First-principles data

Within optB88-vdW//rev-vdW-DF2, the reaction Al(acac)* → Al* + acac* on Ru(10-11) (acac: acetylacetonate) (remark: the same calculation in rev-vdW-DF2 missed its lab check; the barrier may be too low, as DFT didn't follow the whole path) is found to have an activation barrier from the adsorbed reactant of 1.45 eV.